DFT results

Crystal	Symmetry	Case	Theory	Remark	Result
Mg2AgAlSe4	I-42m	+2.4% biaxial strain in the (001) plane	TPSS	-	energy relative to the unstrained cell 3.859 meV/atom; mean in-plane stress, positive in tension 0.976 GPa
ordered PtCd$_{0.5}$Zn$_{0.5}$	No. 47	constrained to the Pt$_2$AgZn lattice	r²SCAN	-	resistivity at 300 K 3.5 μΩ cm
Au2P2Se3O	Cm	-	HSE06+D3(BJ)	-	elastic Debye temperature 183.6 K
NiAs-type IrSb	-	uniaxial [1-100] strain of +3.6%, laterally clamped	MACE-MPA-0 (machine-learned potential)	-	lowest optical phonon at the zone centre (negative if imaginary) 58.37 cm⁻¹
Ba$_2$H$_2$Se	No. 164	at 8 gigapascals	r²SCAN	-	volume 23.0 Å³ per atom
CoRhScSi$_2$	No. 119	-	r²SCAN	-	volume 14.5 Å³ per atom
At$_3$Cd	No. 5	-	r²SCAN	-	transverse speed of sound in a polycrystal 0.742 km/s; elastic Debye temperature 67.16 K
O$_5$S$_3$Sc$_4$	No. 8	-	HSE06	doubtful	hole mass (harmonic mean over directions) 0.889 m_e
Ge$_2$Pd$_6$Si	No. 174	-	r²SCAN	-	energy of formation -0.58 eV per atom
GaAsO4	Cmmm	-	PBEsol	-	transverse speed of sound in a polycrystal 4.325 km/s; elastic Debye temperature 673.0 K
RaMgPH	P3m1	+1% biaxial strain in the (0001) plane	HSE06	-	computed smallest direct gap 3.030 eV; energy relative to the unstrained cell 1.657 meV/atom; mean in-plane stress, positive in tension 1.099 GPa
Ag$_2$GeHgSe$_4$	No. 121	-	PBEsol	-	density of states within about 0.2 eV of the Fermi level 0.114 states/eV per atom